Simulation summary

formula	case	theory	remark	segregation energy from a substitutional site in bulk Ru (negative if bound) (most stable site) [eV]
P at the (101̄1)[12̄10] symmetric tilt grain boundary of hcp Ru	1 solute atom per 0.66 nm²	RPBE	the same calculation in r2SCAN missed its lab check	-1.05